Simulation summary

compound; symmetry; case; functional; remark; result
Y6ScInN8; P2/m; Si substituting for N (site 3 of 4), 1 in 16; optB88-vdW; -; "net spin moment of the cell 0.999 μB; largest spin moment on one atom 0.251 μB"
intermetallic Mg4La2PtCu; Amm2, no. 38; -; r2SCAN meta-GGA; -; energy of formation -0.46 eV per atom
Sr3Al3Ge2NbO14; P321, no. 150; -; SevenNet-0 (machine-learned potential); -; energy of formation -2.73 eV per atom
In2PSb; C2, no. 5; (100) surface plane, 10.9 Å film; HSE06 hybrid DFT; -; "mean distance to the nearest neighbour 2.613 Å; distance between the film's outermost nuclei 9.671 Å; shortest distance between two atoms 2.512 Å"
intermetallic LuAg4; I4/m, no. 87; (110) surface plane, 9.4 Å film; vdW-DF; doubtful: it includes the strain energy of another functional's geometry; surface energy 0.99 J/m²
intermetallic V5Cr; P6_3/mmc, no. 194; (10-10) surface plane, 4.3 Å film; r2SCAN meta-GGA; -; work function 4.19 eV
intermetallic SrAg2Zn; R-3m, no. 166; -; PET-OMat-S (machine-learned potential); -; energy of formation -0.25 eV per atom
scandium zirconium nitride (Sc5ZrN6); C2/m, no. 12; (010) surface plane, 4.8 Å film; DFT-LDA; -; work function 3.14 eV
Pb3TeO4I2; Amm2, no. 38; -; DFT (PBEsol); doubtful; hole mass (harmonic mean over directions) 1.232 m_e
intermetallic HfZrCoNi; Amm2, no. 38; (110) surface plane, 5.0 Å film; r2SCAN meta-GGA; -; density of states within about 0.2 eV of the Fermi level 0.871 states/eV per atom
CdIn4Sb4S; R3m, no. 160; (11-20) surface plane, 9.1 Å film; r2SCAN meta-GGA; -; surface energy 0.38 J/m²
Ca5P3H; P63/mcm; -; r2SCAN meta-GGA; -; "lattice constant a 8.245 Å; lattice constant c 6.555 Å"
Cd2HgS2Se; Imm2, no. 44; (010) surface plane, 4.2 Å film; mBEEF; doubtful: it includes the strain energy of another functional's geometry; surface energy 0.21 J/m²
yttrium cobalt oxide (YCo3O6); C2/m, no. 12; -; r2SCAN+rVV10; -; "computed widest gap near the Fermi level 1.876 eV; computed gap between filled and empty levels 1.876 eV"
intermetallic MnAu3; P6_3/mmc, no. 194; (0001) surface plane, 7.0 Å film; r2SCAN meta-GGA; "not the ground state; doubtful"; "density of states within about 0.2 eV of the Fermi level 0.263 states/eV per atom; spin polarisation near the Fermi level -31.48 %"
intermetallic Pt2Cu; I4/mmm, no. 139; -; SCAN+rVV10; -; "density of states within about 0.2 eV of the Fermi level 1.165 states/eV per atom; mean Fermi velocity 3.729 10⁵ m/s"
LaRh2SbAs; P4/nmm, no. 129; -; PET-OMat-S (machine-learned potential); -; volume 20.5 Å³ per atom
europium copper antimonide (EuCuSb); P6_3/mmc, no. 194; neutral antimony interstitial (Sb_i), 24-atom cell; r2SCAN meta-GGA; -; "net spin moment of the cell 55.18 μB; largest spin moment on one atom 6.861 μB"
VB3; R-3m; -; r2SCAN+D3(BJ); -; density of states within about 0.2 eV of the Fermi level 0.150 states/eV per atom
YInO3; P63cm; W substituting for Y (site 2 of 2), 1 in 6; r2SCAN meta-GGA; doubtful; "net spin moment of the cell 2.861 μB; largest spin moment on one atom 1.683 μB"
BaMnP2Se8; P-3; -; HSE12s; -; computed band gap 0.00 eV
Sr3CaGe2O8; Amm2; -; DFT (PBEsol); doubtful: it relaxed to a cell whose proportions differ from the given one's by over 8%; "hole mass (harmonic mean over directions) 1.284 m_e; energy of mixing from Ca2GeO4 and Sr2GeO4 in the I4/mmm structure 7.962 meV/atom"
cadmium hafnium tin oxide (Cd4Hf3SnO12); P-1, no. 2; -; r2SCAN meta-GGA; -; "density 8.718 g/cm³; mean distance to the nearest neighbour 2.111 Å; lattice constant a 5.496 Å; lattice constant b 5.650 Å; lattice constant c 7.949 Å; mean distance from Sn to its 6 nearest neighbours 2.071 Å"
intermetallic Au2CuSn3; P6_322, no. 182; -; PET-MAD-S 1.6 (machine-learned potential); -; "elastic constant C44 24.70 GPa; Poisson's ratio (Hill average) 0.402"